{"formula": "CdSSe (31.25% Se)–MgSSe (56.25% Se) heterointerface, (001) orientation, at the in-plane lattice constant of InP", "xc": "HSE06 with spin–orbit coupling", "ΔEc (MgS0.4375Se0.5625 relative to CdS0.6875Se0.3125) [eV]": 1.340, "ΔEv (CdS0.6875Se0.3125 relative to MgS0.4375Se0.5625) [eV]": 0.603, "theoretical bandgap of CdS0.6875Se0.3125 [eV]": 1.786, "theoretical bandgap of MgS0.4375Se0.5625 [eV]": 3.729}
{"formula": "amorphous ZrO2 on GaN", "observed": "the interface of GaN with ZrO2: valence band offset 1 eV (GaN's edge is the higher, film, ZrO2 by atomic layer deposition, XPS)", "xc": "r²SCAN with hybrid band edges", "remark": "a learned potential made the glass", "valence band offset (barrier for holes) [eV]": 1.148}